r2SCAN meta-GGA run on Cu (Fm-3m), Si_Cu-O_i pair, 108-site supercell, 1.65 Å apart, sharing no host neighbours, O beside 3 Cu finished: change in relaxation volume upon pair formation = 1.1 Å3, greatest distance moved by a host atom = 0.26 Å, Si Bader charge = 0.96 e, shortest Si-Cu interatomic distance = 2.30 Å, displacement of Si from the ideal lattice site = 0.39 Å, O Bader charge = -1.38 e